Simulation summary

| formula | space group | case | functional | result |
|---|---|---|---|---|
| Ti5Re4 | P-3m1 | - | r²SCAN | energy of formation -0.43 eV/atom |
| PdRuTe$_{4}$ | P2$_{1}$/c | - | r2SCAN+rVV10 | density 8.55 g/cm³; energy above competing phases 50 meV/atom; cohesive energy 3.86 eV/atom; states at Fermi level 0.71 per eV per atom |
| Hf3MoO9 | P-1 | (100) surface, on: cation | r²SCAN | adsorption energy of H2O on a metal or metalloid ion -1.64 eV; adsorption energy of NH3 on a metal or metalloid ion -1.78 eV; adsorption energy of H2O on a metal or metalloid ion less that of NH3 0.14 eV |
| CsTiTa$_{4}$Ru$_{4}$Rh$_{2}$Sb$_{6}$ | P-3m1 | - | optB86b-vdW | density 9.61 g/cm³; energy above competing phases 41 meV/atom; states at Fermi level 0.16 per eV per atom |